First-principles data

At the r2SCAN+U level, Mn2TiIrO6 (R3) shows a magnetic moment of 0.90 μB/atom.

According to DFT-r2SCAN, RuTeSe (P2/m) has a magnetic moment of 0.00 μB/atom.

According to r2SCAN+U, manganese(III) arsenate (MnAsO4) (C2/c) has a computed band gap of 1.21 eV.

At the r2SCAN+rVV10 level, CaLaAgS3 (C2/m) shows a density of 4.52 g/cm³, an energy above competing phases of 89 meV/atom and a cohesive energy of 4.99 eV/atom.